We ran optB88-vdW//rev-vdW-DF2 on the reaction Ru(C2H5)(CO)* → Ru(C2H5)* + CO* on Ru(10-15) (remark: the same calculation in rev-vdW-DF2 missed its lab check) and found that its activation barrier from the adsorbed reactant is 0.15 eV.
We ran r²SCAN+rVV10//rev-vdW-DF2 on MoO<sub>2</sub>Br(ads) → MoO<sub>2</sub>(ads) + Br(ads) on the Mo(111) surface (remark: the same calculation in rev-vdW-DF2 missed its lab check) and found that its activation barrier from the adsorbed reactant is 0.26 eV.